crystal, space group, system, functional, ionization potential (IP) [eV]
Ca2PtO4, Cmmm, (201) surface, r²SCAN, 4.17